First-principles data

## Zn<sub>4</sub>S<sub>3</sub>Se in No. 156, under 4.5 GPa pressure
DFT-PBEsol results
volume: 19.0 Å^3/atom